{"formula": "PdPtFeV(100) surface", "sg": "I-4m2", "case": "3.8 Å thin film", "xc": "r²SCAN", "density of states within about 0.2 eV of the Fermi level [states/eV per atom]": 0.809, "spin polarisation near the Fermi level [%]": -4.44, "largest spin moment on one atom [μB]": 3.326}
{"formula": "Ti3Zr2Ge4(010) surface", "sg": "P21/c", "case": "13.8 Å thin film", "xc": "r²SCAN", "density of states within about 0.2 eV of the Fermi level [states/eV per atom]": 0.693}
{"formula": "Ti5O2", "case": "(001)-oriented film, approximately 8 Å thick, with V on the outermost Ti sites", "xc": "rev-vdW-DF2", "density of states within about 0.2 eV of the Fermi level [states/eV per atom]": 0.845}
{"formula": "Hf4FePt", "sg": "P4/mcc", "case": "(101) surface, 8.3 Å film", "xc": "vdW-DF3-opt2", "density of states within about 0.2 eV of the Fermi level [states/eV per atom]": 1.096}
{"formula": "Zn2NiSc3(101) surface", "sg": "P4/mmm", "case": "12.3 Å thin film", "xc": "r²SCAN", "density of states within about 0.2 eV of the Fermi level [states/eV per atom]": 0.711}
{"formula": "AuZr3(110) surface", "sg": "P4/mmm", "case": "6.8 Å thin film", "xc": "r²SCAN+SOC", "density of states within about 0.2 eV of the Fermi level [states/eV per atom]": 1.260}
{"formula": "ZnAu4LaMg2(10-10) surface", "sg": "R-3m", "case": "6.5 Å thin film", "xc": "r²SCAN", "density of states within about 0.2 eV of the Fermi level [states/eV per atom]": 0.378}
{"formula": "AuPdSc2", "sg": "P4/mmm", "xc": "r²SCAN", "remark": "doubtful", "density of states within about 0.2 eV of the Fermi level [states/eV per atom]": 0.614}
{"formula": "Ti2C(11-20) surface", "sg": "P-3m1", "case": "9.1 Å thin film", "xc": "PBEsol", "density of states within about 0.2 eV of the Fermi level [states/eV per atom]": 0.986}
{"formula": "Co5Cr(010) surface", "sg": "Cm", "case": "6.2 Å thin film", "xc": "PBEsol", "remark": "doubtful", "density of states within about 0.2 eV of the Fermi level [states/eV per atom]": 1.335}
{"formula": "Zn2PtTi5", "sg": "I4/mmm", "xc": "HISS", "density of states within about 0.2 eV of the Fermi level [states/eV per atom]": 0.851}
{"formula": "GaEu(001) surface", "sg": "C2/m", "case": "15.7 Å thin film", "xc": "PBEsol", "density of states within about 0.2 eV of the Fermi level [states/eV per atom]": 1.312, "spin polarisation near the Fermi level [%]": 50.25, "largest spin moment on one atom [μB]": 6.906}